optB88-vdW//rev-vdW-DF2 gives the reaction Ru(Me-amd)2(CO)2* → Ru(Me-amd)2(CO)* + CO* on Ru(10-15) precovered with 11.8 H per nm² (1.69 nm² cell, Me-amd: N,N'-dimethylacetamidinate) (remark: the same calculation in rev-vdW-DF2 missed its lab check on clean surfaces' barriers; any barrier to entering the layer is left out; DFT didn't follow the whole path) a transition-state energy referenced to the vapour-phase reactant of -3.42 eV.